cassiterite (SnO₂), point defect C_O, charge state -1, 1 unpaired electron
functional: HSE06 hybrid DFT
on-site force constant of C (softest direction): 4.8 eV/Å²
on-site force constant of C (intermediate direction): 21.6 eV/Å²
on-site force constant of C (stiffest direction): 34.2 eV/Å²